Computed values

DFT-r2SCAN run on regular Si-Si bond near the interface of SiO2 on Si(001) under 1.5% biaxial tension, Si side of interface 1, 1.6 Å in, 1×O + 3×Si bonding (remark: one site in one model; shallow levels aren't counted) finished: equilibrium charge state for any Fermi level position in the Si gap = 0.00 e